DFT results

| Crystal | System | Functional | eQV_zz/h (⁶⁷Zn) [MHz] | Integrated spin magnetization in the atom's Voronoi volume [electrons] |
|---|---|---|---|---|
| wurtzite zinc monoxide | nearest-neighbor Ag_Zn–V_O pair, charge +2, spin 1/2, about Cs symmetry, nucleus: Zn with 4 O at 1.96 to 1.98 Å, 3.52 Å from the atom with the most spin | DD-PBE0 on HSE06 geometries | 3.43 | 0.005 |